With HSE06, we obtain for thortveitite (Sc2Si2O7) [C2/m] (at 10 GPa) an onset energy of strong light absorption (abs. coeff. 10/μm) of 7.353 eV, a reflectivity R(λ = 589 nm) of 7.552 %, a n at 589 nm of 1.758, an optical extinction coefficient at a wavelength of 589 nm of 0.000, a n at 193 nm of 2.030 and an optical extinction coefficient at a wavelength of 193 nm of 0.000. As measured, Sc2Si2O7 (thortveitite, C2/m) at ambient pressure has a refractive index of 1.793 (single crystal, at 589 nm, middle principal value).
Calculations on ZnGa2SeTe3 [P1] (P1 order with 50% unlike pairs) with r2SCAN yield an atomic volume of 29 A^3/atom.
Calculations on RuCo4Ni5 [P3m1] with HSE06 yield a magnetic moment per atom of 1.2 μB per atom.
Calculations on Sc2GeO4 [Fd-3m] with HSE06 yield a theoretical bandgap of 3.3 eV.